According to r2SCAN, AcNiIrInGa (P4/nmm, no. 129) has a shear modulus of 43 GPa and a Young's modulus of 114 GPa. According to r2SCAN, LiNd3SiS7 (P63) has a shear modulus of 38 GPa and a Young's modulus of 96 GPa. According to r2SCAN, CaTiTeO6 (P312, no. 149) has a shear modulus of 54 GPa and a Young's modulus of 139 GPa. According to r2SCAN, MnRhB2 (P21/c, no. 14) has a shear modulus of 121 GPa and a Young's modulus of 310 GPa. According to r²SCAN+U, CdMn3Si2O8 (Pmn21, no. 31) has a shear modulus of 49 GPa and a Young's modulus of 129 GPa. At the r2SCAN level, Ba2CdTeO6 (Fm-3m) shows a shear modulus of 63 GPa and a Young's modulus of 163 GPa. At the r²SCAN+rVV10 level, B2SO6 (P21/c, no. 14) shows a shear modulus of 33 GPa and a Young's modulus of 76 GPa. According to r²SCAN+rVV10, Ti2Ru4SnSi (I41/amd, no. 141) has a shear modulus of 137 GPa and a Young's modulus of 346 GPa. At the r2SCAN level, Li2Pd2Se (Pn-3m, no. 224) shows a shear modulus of 21 GPa and a Young's modulus of 57 GPa. At the r²SCAN+rVV10 level, In6Ga6O15(AsO4)2 (P321, no. 150) shows a shear modulus of 58 GPa and a Young's modulus of 152 GPa. At the r²SCAN+rVV10 level, MgHgTe2 (I-42d, no. 122) shows a shear modulus of 13 GPa and a Young's modulus of 35 GPa. At the r2SCAN level, La7PdTa7MoO32 (P1) shows a shear modulus of 66 GPa and a Young's modulus of 171 GPa. At the r2SCAN level, Zr2Si2SbTe (P4/nmm, no. 129) shows a shear modulus of 49 GPa and a Young's modulus of 114 GPa. At the r²SCAN+rVV10 level, MgRu3Os3Al2Si7 (P-1, no. 2) shows a shear modulus of 125 GPa and a Young's modulus of 314 GPa. At the r2SCAN level, Y7BeIr16O48 (P31m, no. 157) shows a shear modulus of 54 GPa and a Young's modulus of 144 GPa. At the r2SCAN level, Ti3Co4Al8 (Fm-3m, no. 225) shows a shear modulus of 115 GPa and a Young's modulus of 278 GPa. At the r²SCAN+rVV10 level, Ga2SeS (P-3m1, no. 164) shows a shear modulus of 21 GPa and a Young's modulus of 53 GPa. According to r2SCAN, InBO2 (P41, no. 76) has a shear modulus of 14 GPa and a Young's modulus of 36 GPa. At the r2SCAN level, Ba7In4HfTa4O24 (R3m, no. 160) shows a shear modulus of 91 GPa and a Young's modulus of 231 GPa. According to r²SCAN+rVV10, Sr2Ir3Ge3 (P63/mcm, no. 193) has a shear modulus of 35 GPa and a Young's modulus of 93 GPa. According to r²SCAN+rVV10, LiBi2Te4 (R-3m, no. 166) has a shear modulus of 6 GPa and a Young's modulus of 16 GPa. According to r²SCAN+U, AlVO3 (R-3, no. 148) has a shear modulus of 115 GPa and a Young's modulus of 297 GPa. According to r²SCAN+rVV10, Sr3GaN3 (P63/m) has a shear modulus of 43 GPa and a Young's modulus of 107 GPa. According to r2SCAN, Pt2In2Al (P-3m1) has a shear modulus of 56 GPa and a Young's modulus of 150 GPa.